Sb2TeS2 (C2/m), (401) surface; r²SCAN+rVV10; surface energy σ 0.20 J/m²
trigonal Hf3Sc2N4 (P-3m1); r2SCAN meta-GGA; mass density 9.85 g/cc; E_compound − E_competing phases 11 meV atom⁻¹; cohesive energy (E_coh) 7.06 eV atom⁻¹; N(E_F) 0.34 per eV per atom
orthorhombic TiZr2N (Immm); r²SCAN with the coupling to phonons; Sommerfeld coefficient γ (r2SCAN, SOC-corrected where applicable) 7.53 mJ/(mol K²)
triclinic W4ZnCu3O16 (P1); r²SCAN+U; mass density 7.79 g/cc; E_compound − E_competing phases 3 meV atom⁻¹
rhombohedral Al10ZnO16 (R3m); r²SCAN0; volume 9.1 A^3/atom
K2PaF7 (C2/c); r²SCAN+rVV10; net magnetization 0.00 μ_B/atom
hexagonal Al3LuC3 (P63/mmc); r²SCAN+rVV10; volume 12.0 A^3/atom
monoclinic CoLi4TeO6 (C2); HSE06 hybrid DFT; calculated band-gap energy 3.91 eV